Computed values

lead zinc tin sulfide (Pb2ZnSn2S5) (R-3m, #166)
functional: DFT-r2SCAN
E_f: -0.53 eV per atom

manganese chromium selenide (MnCr2Se4) (P-1, #2)
functional: DFT (LDA)
highest spin magnetic moment among all atomic sites: 4.172 μ_B

A15 Nb3Sn (Pm-3n)
functional: r2SCAN+D3(BJ)-ATM
mean density of states in a window of roughly ±0.2 eV centred on EF: 1.375 states/eV per atom

C2INO (P-1)
functional: HSE06+D3
distance from C to its farthest first-shell neighbor: 1.194 Å

indium gallium phosphide (InGa6P7) (R3m, #160), +2% equibiaxial strain in (0001)
functional: DFT-HSE06
frequency of the lowest Γ-point optical mode (negative values denote imaginary frequencies): 42.89 cm⁻¹

Hf2ZrN (C2)
functional: DFT-PBEsol
polycrystalline longitudinal sound velocity: 4.816 km s⁻¹
S-wave velocity of the polycrystalline material: 2.623 km s⁻¹
Debye temperature from elastic constants: 337.2 K

Sn2Ge3S2Te3 (Cm, #8)
functional: AM05
remark: doubtful
CBM effective mass: 0.19 m₀

indium aluminum gallium sulfide (InAlGa2S6) (Cm, #8)
functional: DFT-PBEsol
computed minimum vertical band gap: 1.549 eV